First-principles data

α-cristobalite SiO2(101) terminated by 4.9 non-geminal single silanol groups per nm², reaction O-Fe(C5H5)* + H2 → O-FeH* + CpH (co-reactant's ligand exchange; following O-H* + FeCp2 → O-Fe(C5H5)* + CpH; the grafted Fe is bonded to one O and one OH of the surface), 1.63 nm² cell | r²SCAN+rVV10 | new Fe-H bond length in the product 1.62 Å